Simulation summary

Formula  Space group  Case  Theory  Remark  Result
Al<sub>5</sub>GaS<sub>6</sub>  Cm, monoclinic  -  PBEsol+D3(BJ)  doubtful: it includes the strain energy of another functional's geometry  enthalpy of formation -0.8 eV per atom
Hf4Pt2NiPdGe4  Cm  -  BLYP  doubtful  electron effective mass 1.11 m_0
PtTeSeS<sub>3</sub>  P-1, triclinic  -  rVV10  -  enthalpy of formation -0.2 eV per atom
Ir3Pt  I4/mmm  -  LDA  -  density of states N(E) averaged over approximately E<sub>F</sub> ± 0.2 eV 1.077 states/eV per atom; average electron speed at the Fermi level 4.812 10⁵ m/s
Cs<sub>2</sub>CuMnCl<sub>6</sub>  I4/mmm, tetragonal  V<sub>Cl</sub> (q = 0) center (next to 1 Mn), 30-site supercell  PBEsol  -  calculated widest band gap in the vicinity of the Fermi level 0.245 eV; calculated energy separation between the highest filled and lowest empty states 0.000 eV
Ag4Al  I4/m  (101) surface, 10.2 Å film  HSE06  -  calculated VBM–CBM gap 0.0 eV
Pt<sub>3</sub>Ni<sub>4</sub>  R-3m, rhombohedral  -  r2SCAN  -  V/N 13 Å³ per atom
Sc<sub>2</sub>SbS  Pmmn, orthorhombic  -  PBEsol  -  V/N 21 Å³ per atom